How well do first-principles methods describe Lu2Ni17 (P63/mmc)?

Net moment
- calculated, r2SCAN: 0.474 μB/atom
- expt.: 0.263 μB (saturation moment per atom, possible nickel contamination, not corrected)

Density
- calculated, r2SCAN: 9.8 g/cm³
- expt.: 9.591 g/cm³ (from lattice constants)